With rev-vdW-DF2, we obtain for the band of the antisymmetric deformation of CH3 bonded to N (mixed with the umbrella of CH3 bonded to N; 16 modes per cell) at the reacting site after the step Hf(NMe2)4 → Hf(NMe2)3* + NMe2* on pristine Ge(100) in the p(2×2) asymmetric-dimer structure (1.3 nm² per periodic cell) (remark: the product may have lower forms) an intensity-weighted ⟨ν̃_harm⟩ of 1417 cm^-1.